We ran GGA-PBEsol on CdZn$_2$Se$_3$ (P6$_3$mc) (remark: doubtful: it includes the strain energy of another functional's geometry) and found that its energy relative to the P3m1 order with 33% unlike pairs is 0.036 meV/atom.

We ran PBE+D3(BJ) on InAlS3 (P63/mmc) (remark: without LO-TO splitting) and found that its highest zone-center phonon is 447 cm-1.

When HfTi$_2$N$_3$ (I4/mmm) (ε$_{biax}$ = +1.2% in the (100) plane) is calculated with TPSS, the density of states within about 0.2 eV of the Fermi level is 0.365 states/eV per atom.

We ran rigid-ion Morse (force field) on SrCaZr2O6 (Imm2) and found that its bulk modulus is 174 GPa.

When Al$_3$Ag (Pm$\bar{3}$m) (in the unit cell of Pt$_3$Ag) is calculated with EAM (force field), the shear modulus (Hill average) is 51.87 GPa, the Young's modulus (Hill average) is 135.8 GPa, the elastic constant C11 is 164.7 GPa, the elastic constant C12 is 95.98 GPa, the elastic constant C44 is 68.35 GPa and the Poisson's ratio (Hill average) is 0.310.

We ran GGA-PBEsol on chalcopyrite magnesium silicon nitride (+1% uniaxial strain parallel to [001]) and found that its mean transverse strain is -0.381 %.

We ran MACE-MPA-0 (machine-learned potential) on ScInNb$_2$O$_8$ (P2) (remark: without LO-TO splitting) and found that its highest zone-center phonon is 775 cm-1.

We ran GGA-PBEsol on CdHgTe$_2$ (P3m1) (pressurized to 1 GPa) and found that its volume is 33.7 Å³/atom.

We ran PBE+D3(BJ) on cadmium aluminate (I$\bar{4}$) (pressurized to 4 GPa) and found that its electron effective mass is 0.37 m_e.

We ran TPSS on indium vanadate-V (remark: doubtful: it includes the strain energy of another functional's geometry) and found that its energy relative to the C2/m structure is 16.16 meV/atom.

When HfSSe (P21/m) (+1.6% uniaxial strain along [001]) is calculated with SevenNet-l3i5+D3(BJ) (machine-learned potential), the energy relative to the unstrained cell is 1.761 meV/atom and the uniaxial stress, positive in tension is 1.546 GPa.

We ran WC on calcium magnesium nitride (P$\bar{3}$m1) and found that its volume is 13.2 Å³/atom.

When BaSrF$_2$Cl$_2$ (R$\bar{3}$m) is calculated with GGA-PBEsol, the lattice constant a is 4.308 Å, the lattice constant c is 28.11 Å, the density is 3.682 g/cm³ and the mean distance to the nearest neighbour is 2.781 Å.

We ran GGA-PBEsol on SbVO$_4$ (I$\bar{4}$m2) (remark: not the ground state) and found that its density is 5.273 g/cm³, its mean distance to the nearest neighbour is 1.994 Å, its lattice constant a is 3.889 Å, its lattice constant c is 9.858 Å and its mean distance from the V site to its 6 nearest neighbours is 1.993 Å. In the lab, SbVO4 (P42/mnm) shows a density of 5980 kg/m³.

When In$_3$Ga$_3$AsSb$_5$ (Cm) is calculated with PET-OMAD-S (machine-learned potential), the volume is 30.4 Å³/atom.

We ran RPBE on Pb$_2$FeNbO$_6$ (Pmm2) (spin-unpolarized) (remark: doubtful: it includes the strain energy of another functional's geometry) and found that its energy relative to the ferromagnetic start is 1219 meV per Fe atom.

When YMnO3 (R-3c) is calculated with GGA-PBE, the formation energy is -2.58 eV/atom.

When In$_3$Al$_3$P$_2$As$_4$ (Cm) (ε$_{biax}$ = +1.6% in the (010) plane, all other strains zero) is calculated with PBEsol+D3, the hole mass (harmonic mean over directions) is 0.149 m_e.

We ran GGA-PBEsol on Cd3Mg4O7 (Imm2) (+0.5% uniaxial strain along [010]) and found that its hole mass (harmonic mean over directions) is 1.453 m_e, its energy relative to the unstrained cell is 0.082 meV/atom and its uniaxial stress, positive in tension is 0.448 GPa.

We ran rSCAN on CdCrO$_2$ (P2$_1$/m) and found that its density of states within about 0.2 eV of the Fermi level is 0.242 states/eV per atom, its spin polarisation near the Fermi level is 65.16 % and its largest spin moment on one atom is 3.323 μB.

We ran MACE-MPA-0 (machine-learned potential) on CeOTe (F$\bar{4}$3m) (remark: without LO-TO splitting) and found that its highest zone-center phonon is 177 cm-1.

When aluminum antimonide (Cmcm) is calculated with PET-MAD-S 1.6 (machine-learned potential), the formation energy is 0.09 eV/atom. In experiments on AlSb (zincblende, F-43m), the formation enthalpy is -50.2 kJ/mol (300 K).

When HgCePd (P$\bar{6}$2m) is calculated with GGA-PBEsol, the formation energy is -0.61 eV/atom.

We ran r2SCAN meta-GGA on YBiCr2O6 (R3) and found that its largest spin moment on one atom is 2.902 μB.